Simulation summary

SiTeS (space group Ima2) by DFT (LDA) → ΔH_f -0.3 eV/atom
Cu5InSb (space group #123) by r²SCAN+rVV10 → ΔH_f 0.1 eV/atom
hafnium(IV) telluride (HfTe2) (space group #186) by rVV10 → ΔH_f -0.8 eV/atom
Ti2NiGa (space group P4/mmm) by DFT-PBEsol → ΔH_f -0.4 eV/atom
Au2Cu2InSn (space group #107) by hybrid DFT (HSE06) → ΔH_f -0.1 eV/atom
Rh4CuAl5 (space group P-6m2) by MACE-MPA-0 (machine-learned potential) → ΔH_f -0.7 eV/atom
ordered In0.25Ga0.75Sb0.5As0.5 (space group #160) by DFT-PBEsol → ΔH_f -0.2 eV/atom
Au3Zr2 (space group #129) by DFT (LDA) (remark: doubtful: it includes the strain energy of another functional's geometry) → ΔH_f -0.6 eV/atom
As2Ba2In2P2Sr (space group #8) by DFT (r2SCAN) → ΔH_f -1.0 eV/atom
ordered In0.25Ga0.75P0.25Sb0.75 (space group #156) by hybrid DFT (HSE06) → ΔH_f -0.2 eV/atom
HgAl4As4Se (space group R3m) by rSCAN (remark: doubtful: it includes the strain energy of another functional's geometry) → ΔH_f -0.6 eV/atom
Te2Ti6Zn (space group #189) by DFT (r2SCAN) → ΔH_f -0.4 eV/atom
C5HfNb2Si2 (space group #160) by r²SCAN+SOC → ΔH_f -0.1 eV/atom
Hg4SSe2Te (space group P4/mmm) by DFT-PBEsol → ΔH_f -0.1 eV/atom
AsLiSn (space group #186) by PBEsol+D3(BJ) (remark: doubtful: it includes the strain energy of another functional's geometry) → ΔH_f -0.2 eV/atom
Ba2Lu4O9Sr (space group #146) by DFT-PBEsol → ΔH_f -3.3 eV/atom